Computed values

Compound & Space group & Case & Method & Remark & Result & measured \\
\hline
FeMn2O6 & - & sheet & PBEsol & not the ground state & work function 7.16 eV & - \\
orthorhombic Pb3SeO6 & Cmcm & - & LDA & - & formation energy -1.03 eV per atom & - \\
defect chalcopyrite Al2CdTe4 & - & - & PBE & - & volume 33.7 Å³ per atom & - \\
Ti2W2Cu & Cm & - & PBEsol & - & lattice constant a 9.585 Å; lattice constant b 3.235 Å; lattice constant c 6.784 Å; density 11.60 g/cm³; mean distance to the nearest neighbour 2.647 Å; β of the conventional cell 134.2 ° & - \\
MoWS4 & - & sheet & MACE-MPA-0 (machine-learned potential) & without LO-TO splitting & highest zone-center phonon 443 cm⁻¹ & - \\
SnSiO4 & C2221 & - & PBEsol & - & lattice constant a 7.192 Å; lattice constant b 7.215 Å; lattice constant c 7.469 Å; density 3.613 g/cm³; mean distance to the nearest neighbour 1.693 Å; shortest distance from O to its first shell of neighbours 1.644 Å & - \\
AgScTa2O7 & P4/mmm & - & PBEsol & - & electron effective mass 0.53 electron masses & - \\
triclinic AlGa2InSb4 & P1 & P1 site ordering, fraction of unlike pairs = 80% & LAK & - & theoretical band gap 0.56 eV & - \\
wurtzite GaP & - & under biaxial strain of +1.6% in the (10-10) plane & PBEsol & - & hole mass (harmonic mean over directions) 0.229 m_e; energy relative to the unstrained cell 5.714 meV/atom; mean in-plane stress, positive in tension 2.785 GPa & unstrained GaP (zincblende, F-43m): hole mass = 0.5 m_e (300 K) \\
trigonal MoW2 & P-3m1 & under biaxial strain of -1.5% in the (0001) plane & PBEsol & doubtful & energy relative to the unstrained cell 12.51 meV/atom & - \\
PbSe & - & sheet, biaxial in-plane strain ε = +4.8% & GFN1-xTB (tight binding) & without LO-TO splitting & highest zone-center phonon 204 cm⁻¹ & - \\
HfNbV2S8 & P2/m & - & LDA & - & formation energy -1.11 eV per atom & - \\
NbMo & Cmmm & +3% biaxial strain in the (100) plane & r2SCAN & - & longest distance from Mo to its first shell of neighbours 2.844 Å; strain normal to the (100) plane -2.180 % & - \\
high-temperature tetragonal CuLa2O4 & - & under biaxial strain of +2% in the (001) plane & SevenNet-0 (machine-learned potential) & - & energy relative to the unstrained cell 7.483 meV/atom; mean in-plane stress, positive in tension 4.122 GPa & - \\
hexagonal Ni6Fe3SrAs5 & P6_3/mmc & - & PBE & - & formation energy -0.34 eV per atom & - \\
rhombohedral Mn4CaO8 & R-3m & under biaxial strain of +1% in the (0001) plane & PBEsol & - & volume 11.8 Å³ per atom & - \\
ZrMoN2 & P-6m2 & +2% biaxial strain in the (10-10) plane & r2SCAN+rVV10 & - & density of states within about 0.2 eV of the Fermi level 0.289 states/eV per atom & - \\
tetragonal Zr2SrBaO6 & P4/mmm & at p = 3 GPa & PET-OMat-S (machine-learned potential) & - & volume 14.6 Å³ per atom & - \\
InTlBi2 & P3m1 & at 6 GPa & PBEsol & - & lattice constant a 4.585 Å; lattice constant c 7.532 Å; density 8.926 g/cm³; mean distance to the nearest neighbour 2.805 Å; shortest distance from Tl to its first shell of neighbours 2.827 Å; longest distance from Tl to its first shell of neighbours 2.840 Å & - \\
rhombohedral Zn2Cd2S3Se & R3m & under uniaxial strain of +3% in the [0001] direction & r2SCAN & - & electron effective mass 0.15 electron masses & - \\
cubic Cu & Fm-3m & - & PBE & - & elastic constant C44 81.33 GPa & C44 = 75.7 GPa (fcc) \\
tetragonal NbZrN2 & I4_1/amd & under biaxial strain of +2% in the (001) plane & LDA & - & density of states at the Fermi level 0.463 states/eV per atom; mean in-plane stress, positive in tension 13.35 GPa & - \\
orthorhombic MnRb2S2 & Ibam & - & r2SCAN & - & theoretical band gap 2.03 eV & - \\
W2CoAl5 & P4/mmm & - & PW91 & - & density of states within about 0.2 eV of the Fermi level 0.408 states/eV per atom; spin polarisation near the Fermi level -54.49 %; largest spin moment on one atom 1.239 μB & - \\
monoclinic AgCo7Ta4 & C2/m & - & EAM (force field) & - & volume 13.7 Å³ per atom & - \\
CuO & F-43m & - & revPBE & - & density of states within about 0.2 eV of the Fermi level 1.152 states/eV per atom; mean Fermi velocity 2.810 10⁵ m/s & - \\
monoclinic SnCuAg2 & P2_1/m & under biaxial strain of -1.5% in the (010) plane & PBEsol & - & density of states within about 0.2 eV of the Fermi level 0.248 states/eV per atom; energy relative to the unstrained cell 3.509 meV/atom; mean in-plane stress, positive in tension -2.106 GPa & - \\
tetragonal Hg3BN3 & P4/mmm & - & PBEsol & - & density of states within about 0.2 eV of the Fermi level 0.211 states/eV per atom; elastic constant C11 173.1 GPa; elastic constant C12 105.8 GPa; elastic constant C13 71.11 GPa; elastic constant C33 138.1 GPa; elastic constant C44 16.99 GPa & - \\
MoS2 & - & sheet, uniaxially strained in-plane by +0.8%, normal to a shortest lattice vector & PBEsol & - & theoretical band gap 1.78 eV & - \\
rhombohedral Hg3Mg3BeTe7 & R3m & - & LDA & - & formation energy -0.42 eV per atom & - \\
rhombohedral GaLaO3 & R-3c & under biaxial strain of -1.5% in the (0001) plane & PET-OMAD-S (machine-learned potential) & without LO-TO splitting & highest zone-center phonon 696 cm⁻¹ & - \\
tetragonal BaMnPBi & I4/mmm & - & PBE & without LO-TO splitting & highest zone-center phonon 246 cm⁻¹ & - \\